Simulation summary

an O vacancy with added 2 H near the interface of amorphous HfO2 on amorphous InGaZn4O7, 6.7 Å into the amorphous InGaZn4O7 from interface 1; HSE06 (remark: one site in one model; a lower structure may be missing; the passivant doesn't stay bonded at the defect; includes a wider rearrangement of the stack; not checked against measurements); binding energy (positive if bound) relative to 2 separate atoms of interstitial H 5.8 Å into the amorphous InGaZn₄O₇, Fermi level at the VBM of amorphous InGaZn₄O₇: -0.42 eV; binding energy, positive = bound, referenced to 2 separate H interstitial atoms 5.8 Å into the amorphous InGaZn₄O₇, at EF = E_mid(a-InGaZn₄O₇): -0.42 eV; EB (bound if positive) relative to 2 separate interstitial H atoms at 5.8 Å in a-InGaZn₄O₇, for EF = E_CBM(a-InGaZn₄O₇): -0.42 eV